Calculations on MoO$_2$Cl$_2$ on clean monoclinic HfO$_2$(001) (molecular adsorbate, areal density 0.95 nm⁻²) with r2SCAN+rVV10 (remark: partly dissociated, with a bond stretched by over 18%; the surface is metastable, as it has a lower form; at best metastable, as a reacted form is lower in r2SCAN+rVV10; a bond of the surface opens) yield a min. d(Cl–Hf), adsorbate Cl to surface Hf of 2.52 Å, a min. d(Mo–O), adsorbate Mo to surface O of 1.92 Å, a min. d(O–Hf), adsorbate O to surface Hf of 2.03 Å, a maximum adsorption-induced Mo–Cl bond length change of 0.418 Å and a maximum adsorption-induced Mo–O bond length change of 0.143 Å.